1. Zn4In2AsPTe4 in Pmm2, light: sun, lifetime: 1, gap: HSE06, bands: semilocal: AMSET (on r2SCAN's bands) electron mobility in the cell 1023.6 cm2/V·s, μ_p in the cell 96.4 cm2/V·s
2. MoMn2C2 in Cmcm: DFT-r2SCAN theoretical density 7.11 g/cm3, atomization energy per atom 5.48 eV/atom, N(E_F) 0.455 per eV per atom
3. Y2TaO5 in C2/m: DFT-r2SCAN signed distance to the hull of all other phases (positive above) 81 meV per atom, atomization energy per atom 7.32 eV/atom
4. Fe6Pd2N in Fm-3m: DFT-r2SCAN magnetic moment per atom 1.99 μ_B/atom
5. Bi2O3(SeO4) in P21: DFT-r2SCAN theoretical density 6.94 g/cm3, signed distance to the hull of all other phases (positive above) 201 meV per atom, atomization energy per atom 3.49 eV/atom
6. RuIrO5 in P21/c: r2SCAN+rVV10 maximum on-site magnetic moment 0.79 μB, spontaneous magnetization 0.00 T, energy of the lowest non-ferromagnetic order relative to the ferromagnetic state -70 meV per magnetic atom
7. Na2Cd3S6 in C2: GW (G0W0 from HSE06) computed VBM–CBM gap 2.41 eV
8. NbV2O6 in P1: r2SCAN+U magnetic moment per atom 0.00 μ_B/atom